Simulation summary

With r2SCAN+rVV10+SOC, we obtain for AgS₂SeSrY (Cmcm) a heat of formation of -1.85 eV per atom.

With DFT (r2SCAN), we obtain for K₂PdS₃ (C2/m) a heat of formation of -0.75 eV per atom.

Calculations on AgNaSe (Cmme) with DFT (r2SCAN) (remark: doubtful: it relaxed to a cell whose proportions differ from the given one's by over 8%) yield a heat of formation of -0.68 eV per atom.

With PET-OMAD-S (machine-learned potential), we obtain for In4Al3P6As (R3m) a heat of formation of -0.33 eV per atom.